Computed values

Calculations on the (10-10) surface of Fe7GaAl4 (space group P-3m1) (3.5 Å film) with PBEsol yield a DOS within ~0.2 eV of E_F of 0.853 states/eV per atom, a near-E_F spin polarization of -19.43 % and a largest single-site spin moment (m_max) of 2.490 μ_B. Calculations on a neutral native Hg interstitial in Cu2 Hg1 Se4 Si1 (space group I-42m) (pure-element reservoirs, 32-atom supercell) with PBEsol yield a defect formation energy of 2.4 eV. With HSE06, we obtain for a neutral vacancy on the vanadium sublattice in C3 Ta5 V1 (space group P3m1) (pure-element reservoirs, 36-atom supercell) (remark: doubtful: it includes the strain energy of another functional's geometry) a defect formation energy of 5.0 eV. With r2SCAN+rVV10, we obtain for a neutral Ag antisite on the Ca site in Ag1 Ca1 F3 (space group R3c) (supercell of 30 atoms) a net μ_spin per cell of 1 μ_B and a largest single-site spin moment (m_max) of 0.574 μ_B. Calculations on a neutral Zn antisite on the Au site in Au1 Ru1 Zn2 (space group P4/mmm) (pure-element reservoirs, 32-atom supercell) with optPBE-vdW (remark: doubtful: it includes the strain energy of another functional's geometry) yield a defect formation energy of -0.2 eV. Calculations on the (010) surface of ScAgTe2O8 (space group Cmmm) (10.7 Å film) with r²SCAN yield a mean NN distance of 1.976 angstrom, a distance between the top and bottom atomic planes of the slab of 9.772 angstrom and a shortest interatomic distance d_min of 1.859 angstrom. With rev-vdW-DF2, we obtain for Ba1 Ca3 Ge2 (space group Pmc21) (remark: doubtful: it includes the strain energy of another functional's geometry) a ΔE_f of -0.6 eV/atom. Calculations on a Fe-on-Mo substitution (next to 6 Mo, 4 Nb and 4 Ti) in Mo3 Nb1 Ti2 (space group C2) (1 of 12 replaced) with r²SCAN yield a substitution energy of 0.8 eV. With SCAN, we obtain for Nb2BGe (space group P63/mmc) (remark: doubtful) a DOS within ~0.4 eV of E_F of 0.453 states/eV per atom. Calculations on Ti substituting for Hf in AlB2-type HfB2 (space group P6/mmm) (1 in 8) with HSE06 yield a DOS within ~0.4 eV of E_F of 0.094 states/eV per atom. With PBEsol, we obtain for a neutral vacancy on the Si sublattice (6-fold site) in Ni3 Si4 (space group P-1) (nickel-rich, 35 atoms/cell) a defect formation energy of 1.7 eV. With PBEsol+DMFT, we obtain for a Hf-on-Ti substitution (site 2 of 2) in C2 N1 Ti3 (space group C2/m) (1 of 15 replaced) a maximum PM-phase persistent d-shell moment of 0.062 μ_B and a largest instantaneous d-electron local moment of 1.482 μ_B. With MACE-MPA-0 (machine-learned potential), we obtain for the (110) surface of HfZr5Ru4 (space group P4/mmm) (4.6 Å film) a surface energy σ of 1.7 J/m2. With HSE06, we obtain for the (100) surface of Ga3AlP3As (space group Pmm2) (9.7 Å film) a surface energy σ of 0.8 J/m2. Calculations on Al1 Ga1 Li1 Sc2 (space group Pmc21) with WC (remark: doubtful: it includes the strain energy of another functional's geometry) yield a ΔE_mix vs. P4/mbm Sc2LiGa2 and P4/mbm Sc2LiAl2 of 0.653 meV atom⁻¹. Calculations on the (010) Ca1 Ir1 O4 surface (space group P21/c) (slab thickness = 5.1 Å) with HSE06 yield a valence band maximum below the vacuum level of 6.5 eV.